{"compound": "MgZr2Rh5B2", "space_group": "P4/mbm", "method": "DFT-r2SCAN", "absorption cross section per unit volume of a small sphere in water from 400 to 700 nm [μm²/μm³]": 13, "absorption cross section per unit volume of a small sphere in water from 700 to 1350 nm [μm²/μm³]": 4.2}
{"compound": "Ag2Al3", "space_group": "R-3m", "method": "DFT-r2SCAN", "absorption cross section per unit volume of a small sphere in water from 400 to 700 nm [μm²/μm³]": 8.7, "absorption cross section per unit volume of a small sphere in water from 700 to 1350 nm [μm²/μm³]": 1.9}
{"compound": "Pd8Sn2S", "space_group": "Immm", "method": "DFT-r2SCAN", "absorption cross section per unit volume of a small sphere in water from 400 to 700 nm [μm²/μm³]": 20, "absorption cross section per unit volume of a small sphere in water from 700 to 1350 nm [μm²/μm³]": 5.3}
{"compound": "W2Zn9Ga3", "space_group": "P-3m1", "method": "DFT-r2SCAN", "absorption cross section per unit volume of a small sphere in water from 400 to 700 nm [μm²/μm³]": 8.7, "absorption cross section per unit volume of a small sphere in water from 700 to 1350 nm [μm²/μm³]": 8.8}
{"compound": "La2Ga3Ge4", "space_group": "Cmce", "method": "DFT-r2SCAN", "absorption cross section per unit volume of a small sphere in water from 400 to 700 nm [μm²/μm³]": 9.9, "absorption cross section per unit volume of a small sphere in water from 700 to 1350 nm [μm²/μm³]": 2.8}
{"compound": "Ti3Sn", "space_group": "Pm-3m", "method": "DFT-r2SCAN", "absorption cross section per unit volume of a small sphere in water from 400 to 700 nm [μm²/μm³]": 17, "absorption cross section per unit volume of a small sphere in water from 700 to 1350 nm [μm²/μm³]": 5.3}
{"compound": "Sr2AuSi2", "space_group": "C2/m", "method": "DFT-r2SCAN", "absorption cross section per unit volume of a small sphere in water from 400 to 700 nm [μm²/μm³]": 15, "absorption cross section per unit volume of a small sphere in water from 700 to 1350 nm [μm²/μm³]": 7.4}
{"compound": "WPtAu", "space_group": "P4/nmm", "method": "DFT-r2SCAN", "absorption cross section per unit volume of a small sphere in water from 400 to 700 nm [μm²/μm³]": 13, "absorption cross section per unit volume of a small sphere in water from 700 to 1350 nm [μm²/μm³]": 3.3}
{"compound": "MgIn12Bi3", "space_group": "P4/mmm", "method": "DFT-r2SCAN", "absorption cross section per unit volume of a small sphere in water from 400 to 700 nm [μm²/μm³]": 6.4, "absorption cross section per unit volume of a small sphere in water from 700 to 1350 nm [μm²/μm³]": 1.3}
{"compound": "perovskite-type CeRh3B", "method": "DFT-r2SCAN", "absorption cross section per unit volume of a small sphere in water from 400 to 700 nm [μm²/μm³]": 7.7, "absorption cross section per unit volume of a small sphere in water from 700 to 1350 nm [μm²/μm³]": 2.8}
{"compound": "Y2GeS", "space_group": "I41/amd", "method": "DFT-r2SCAN", "absorption cross section per unit volume of a small sphere in water from 400 to 700 nm [μm²/μm³]": 16, "absorption cross section per unit volume of a small sphere in water from 700 to 1350 nm [μm²/μm³]": 6.8}
{"compound": "Ba2In2Al", "space_group": "C2/m", "method": "DFT-r2SCAN", "absorption cross section per unit volume of a small sphere in water from 400 to 700 nm [μm²/μm³]": 17, "absorption cross section per unit volume of a small sphere in water from 700 to 1350 nm [μm²/μm³]": 6.5}